Compound; Symmetry; Theory; Density ρ [g cm⁻³]; ⟨dNN⟩ [Å]; Average distance from Cd to its 4 nearest neighbors [Å]; Average distance from Ga to its 4 nearest neighbors [Å]
GaCdPt; F-43m; GGA-PBEsol; 10.78; 2.662; 2.662; 2.662